Within DFT-r2SCAN, Li2MgCl4 (Imma) is found to have a lattice thermal conductivity in its best direction at 300 K by the Boltzmann equation in r2SCAN of 3.08 W/(m K).

Within r2SCAN+rVV10, Li2MgHfS4 (C2/m) (temperature: 300) is found to have a lattice thermal conductivity in its best direction at 300 K by the Boltzmann equation in r2SCAN of 4.97 W/(m K), a mean lattice thermal conductivity with one isotope of each element at 300 K by the Boltzmann equation in r2SCAN of 2.89 W/(m K), a share of the heat-carrying phonons' scattering that is by four-phonon collisions at 300 K by the Boltzmann equation in r2SCAN of 11.0 %, a free path beyond which half of the heat is carried at 300 K by the Boltzmann equation in r2SCAN of 12.4 nm, a lattice thermal conductivity along a at 300 K by the Boltzmann equation in r2SCAN of 1.36 W/(m K) and a lattice thermal conductivity along b at 300 K by the Boltzmann equation in r2SCAN of 4.97 W/(m K).

Within r2SCAN+rVV10, PbSb2Te4 (R-3m) (temperature: 300) is found to have a lattice thermal conductivity in its best direction at 300 K by the Boltzmann equation in r2SCAN of 1.31 W/(m K), a mean lattice thermal conductivity with one isotope of each element at 300 K by the Boltzmann equation in r2SCAN of 1.06 W/(m K), a share of the heat-carrying phonons' scattering that is by four-phonon collisions at 300 K by the Boltzmann equation in r2SCAN of 11.0 %, a free path beyond which half of the heat is carried at 300 K by the Boltzmann equation in r2SCAN of 8.9 nm, a lattice thermal conductivity along a at 300 K by the Boltzmann equation in r2SCAN of 1.31 W/(m K) and a lattice thermal conductivity along b at 300 K by the Boltzmann equation in r2SCAN of 1.31 W/(m K).

Within r2SCAN+rVV10, RbInTe2 (I4/mcm) is found to have a lattice thermal conductivity in its best direction at 300 K by the Boltzmann equation in r2SCAN of 2.35 W/(m K).

ilmenite-type ZnTiO3 (R-3) was studied in DFT-r2SCAN, where its lattice thermal conductivity in its best direction at 300 K by the Boltzmann equation in r2SCAN equals 6.54 W/(m K).

Within DFT-r2SCAN, ScAlCO (P63mc) is found to have a lattice thermal conductivity in its best direction at 300 K by the Boltzmann equation in r2SCAN of 27.77 W/(m K).

wurtzite-derived ZnSiN2 was studied in DFT-r2SCAN, where its lattice thermal conductivity in its best direction at 300 K by the Boltzmann equation in r2SCAN equals 60.24 W/(m K) and its rise in the lattice thermal conductivity in r2SCAN at 300 K with one isotope of each element equals 3.4 %.

In3AsSe3 (Cm) was studied in r2SCAN+rVV10, where its lattice thermal conductivity in its best direction at 300 K by the Boltzmann equation in r2SCAN equals 3.65 W/(m K) and its share of the lattice thermal conductivity in r2SCAN with dispersion forces at 300 K that is left in grains of 50 nm equals 61.5 %.